the aqueous conversion of [Cu(C2H8N2)(H2O)]⁺ (distorted trigonal planar, singlet, ligand bound by 2 amine N) to [Cu(C2H8N2)(H2O)2]⁺ (T-shaped, singlet, ligand bound by 1 amine N), balanced by liquid water; ligand, in any protonation state: ethylenediamine / r2SCAN-D4/SMD//B3LYP-D4 with no outer waters (remark: not checked against measurements) / Gibbs energy change under standard-state conditions at 25 °C: 19.6 kJ mol⁻¹
the aqueous conversion of [Co(C6H5O2)(H2O)4]⁺ (octahedral, quartet, ligand bound by 1 phenolic O and 1 phenolic OH, protonated at coordinated phenolic O) to [Co(C6H5O2)(H2O)5]⁺ (octahedral, quartet, ligand bound by 1 phenolic O, protonated at phenolic O), balanced by liquid water; ligand, in any protonation state: catecholate / r2SCAN-D4/SMD//B3LYP-D4 with no outer waters (remark: not checked against measurements) / Gibbs energy change under standard-state conditions at 25 °C: 0.0 kJ mol⁻¹
aqueous conversion of [Pd(SO4)(H2O)3] (square planar, singlet, ligand bound by 1 sulfuryl O) to [Pd(SO4)(H2O)2] (square planar, singlet, ligand bound by 2 sulfuryl O), balanced by liquid water; ligand, in any protonation state: sulfate / LC-ωPBE-D3(BJ)/SMD//B3LYP-D4 with no outer waters (remark: not checked against measurements) / Gibbs energy change under standard-state conditions at 25 °C: -1.4 kJ mol⁻¹
aqueous conversion of [HfCl2(H2O)5]²⁺ (distorted pentagonal bipyramidal, singlet) to [HfCl2(H2O)6]²⁺ (dodecahedral, singlet), balancing H2O in the liquid state / ωB97M-V/SMD//B3LYP-D4 with no outer waters (remark: not checked against measurements) / Gibbs energy change under standard-state conditions at 25 °C: -2.9 kJ mol⁻¹
aqueous conversion of [SbF2(OH)(H2O)2] (square pyramidal, singlet) to [SbF2(OH)(H2O)] (seesaw, singlet), balancing H2O in the liquid state / ωB97M-V/SMD//B3LYP-D4 with 12 explicit outer waters and a learned potential's vibrations (remark: not checked against measurements; unsure by about 10 kJ/mol; a structure keeps a stray imaginary mode) / Gibbs energy change under standard-state conditions at 25 °C: 13.0 kJ mol⁻¹
the aqueous conversion of [Sb(NO3)(OH)2(H2O)2] (distorted square pyramidal, singlet, ligand bound by 1 O) to [Sb(NO3)(OH)2(H2O)] (seesaw, singlet, ligand bound by 1 O), balanced by liquid water; ligand, in any protonation state: nitrate / PBE0-D3(BJ)/SMD//B3LYP-D4 with no outer waters (remark: not checked against measurements) / Gibbs energy change under standard-state conditions at 25 °C: -20.3 kJ mol⁻¹
aqueous conversion of [CoCl(OH)(H2O)3] (trigonal bipyramidal, quartet) to [CoCl(OH)(H2O)2] (tetrahedral, quartet), balancing H2O in the liquid state / r2SCAN-D4/SMD//B3LYP-D4 with no outer waters (remark: not checked against measurements) / Gibbs energy change under standard-state conditions at 25 °C: 0.8 kJ mol⁻¹
the aqueous conversion of [Mn(C6H4O2)(H2O)4] (octahedral, sextet, ligand bound by 2 phenolic O) to [Mn(C6H4O2)(H2O)3] (trigonal bipyramidal, sextet, ligand bound by 2 phenolic O), balanced by liquid water; ligand, in any protonation state: catecholate / r2SCAN-D4/SMD//B3LYP-D4 with no outer waters (remark: not checked against measurements) / Gibbs energy change under standard-state conditions at 25 °C: 4.9 kJ mol⁻¹
aqueous conversion of [Cu(C6H12NO4)(H2O)] (roughly tetrahedral, singlet, ligand bound by 1 alcohol OH, 1 amine N and 1 carboxyl O, protonated at alcohol O and coordinated alcohol O) to [Cu(C6H12NO4)] (seesaw, singlet, ligand bound by 2 alcohol OH, 1 amine N and 1 carboxyl O, protonated at coordinated alcohol O ×2), balanced by liquid water; ligand, in any protonation state: bicinate / ωB97M-V/SMD//B3LYP-D4 with no outer waters (remark: not checked against measurements) / Gibbs energy change under standard-state conditions at 25 °C: 14.7 kJ mol⁻¹
the aqueous conversion of [Zn(HCO3)(OH)(H2O)3] (trigonal bipyramidal, singlet, ligand bound by 1 O, protonated at O) to [Zn(HCO3)(OH)(H2O)2] (tetrahedral, singlet, ligand bound by 1 O, protonated at O), balanced by liquid water; ligand, in any protonation state: carbonate / PBE0-D3(BJ)/SMD//B3LYP-D4 with no outer waters (remark: not checked against measurements) / Gibbs energy change under standard-state conditions at 25 °C: -6.0 kJ mol⁻¹
aqueous conversion of [MoO2(H2PO4)2(H2O)2] (octahedral, singlet, ligand bound by 2 phosphoryl O, protonated at phosphoryl O ×4) to [MoO2(H2PO4)(H3PO4)(OH)(H2O)] (octahedral, singlet, ligand bound by 2 phosphoryl O, protonated at phosphoryl O ×5), balanced by liquid water; ligand, in any protonation state: phosphate / ωB97M-V/SMD//B3LYP-D4 with 12 explicit outer waters and a learned potential's vibrations (remark: not checked against measurements; unsure by about 10 kJ/mol) / Gibbs energy change under standard-state conditions at 25 °C: 16.0 kJ mol⁻¹
aqueous conversion of [Sc(C2H5NO2)(OH)(H2O)4]²⁺ (pentagonal bipyramidal, singlet, ligand bound by 2 carboxyl O, protonated at amine N) to [Sc(C2H4NO2)(H2O)5]²⁺ (capped trigonal prismatic, singlet, ligand bound by 1 amine N and 1 carboxyl O), balanced by liquid water; ligand, in any protonation state: glycinate / ωB97M-V/SMD//B3LYP-D4 with no outer waters (remark: not checked against measurements) / Gibbs energy change under standard-state conditions at 25 °C: 6.6 kJ mol⁻¹